[r2SCAN] MgIn5Nb6O24 (P-1, #2) (remark: the magnetic order is undecided): magnetization M = 0.03 μ_B/atom
[r2SCAN+rVV10] Mg2N (P63mc, #186): magnetization M = 0.00 μ_B/atom
[r2SCAN+U] Rb2CoTe3O12 (P-1, #2): magnetization M = 0.00 μ_B/atom
[r2SCAN] CuPt2O3 (P2/m, #10) (remark: the magnetic order is undecided): magnetization M = 0.10 μ_B/atom
[r2SCAN] LiCoAl2 (Fm-3m, #225): magnetization M = 0.00 μ_B/atom
[r2SCAN+rVV10] ordered Ge0.75Si0.25Te (Pmn21, #31): magnetization M = 0.00 μ_B/atom
[r2SCAN] Ti8CdB14Sb (Pmn21, #31): magnetization M = 0.00 μ_B/atom
[r2SCAN] CeTm2Co (Pnma, #62) (remark: 4f moments left out): magnetization M = 0.28 μ_B/atom
[r2SCAN] RaTcO3 (P63/mmc, #194): magnetization M = 0.00 μ_B/atom
[r2SCAN] WO3 (Imm2, #44): magnetization M = 0.00 μ_B/atom
[r2SCAN] PrEr3S6 (P21/m, #11) (remark: 4f moments left out): magnetization M = 0.00 μ_B/atom
[r2SCAN+rVV10] NiCuGeAs (R-3m, #166): magnetization M = 0.00 μ_B/atom
[r2SCAN] Y2Ge3S3Br3 (P-31m): magnetization M = 0.00 μ_B/atom
[HSE06] YTh2GeSi4 (Cmcm, #63): magnetization M = 0.00 μ_B/atom
[r2SCAN+rVV10] K3BiS3 (P213, #198): magnetization M = 0.00 μ_B/atom
[r2SCAN] LiAu2 (Cmcm, #63): magnetization M = 0.00 μ_B/atom